{"formula": "LaPd₃Ge (lanthanum palladium germanide)", "sg": "Imma", "xc": "PET-OMat-S (machine-learned potential)", "remark": "without LO-TO splitting", "maximum zone-center phonon frequency (no LO-TO splitting) [cm⁻¹]": 269}
{"formula": "AuCu3-type YSn₃", "sg": "Pm3̄m", "xc": "PBEsol", "remark": "without LO-TO splitting", "maximum zone-center phonon frequency (no LO-TO splitting) [cm⁻¹]": 152}
{"formula": "intermetallic CrIn₁₂", "sg": "Im3̄", "xc": "PBEsol", "remark": "not the ground state; without LO-TO splitting", "maximum zone-center phonon frequency (no LO-TO splitting) [cm⁻¹]": 125}
{"formula": "K2H4SnS2O10", "sg": "P-1", "xc": "MACE-MPA-0 (machine-learned potential)", "remark": "without LO-TO splitting", "maximum zone-center phonon frequency (no LO-TO splitting) [cm⁻¹]": 3346}
{"formula": "Ca₂IrGaO₆ (calcium iridium gallium oxide)", "sg": "C2/m", "xc": "MACE-MPA-0 (machine-learned potential)", "remark": "without LO-TO splitting", "maximum zone-center phonon frequency (no LO-TO splitting) [cm⁻¹]": 673}
{"formula": "Ga6O", "sg": "R-3m", "xc": "r2SCAN", "remark": "without LO-TO splitting", "maximum zone-center phonon frequency (no LO-TO splitting) [cm⁻¹]": 589}
{"formula": "intermetallic V₂Cu", "sg": "P3̄m1", "xc": "PET-OMat-S (machine-learned potential)", "remark": "without LO-TO splitting", "maximum zone-center phonon frequency (no LO-TO splitting) [cm⁻¹]": 259}
{"formula": "MnCoZrSi₂ (manganese cobalt zirconium silicide)", "sg": "I4̄m2", "xc": "LDA", "remark": "doubtful; without LO-TO splitting", "maximum zone-center phonon frequency (no LO-TO splitting) [cm⁻¹]": 481}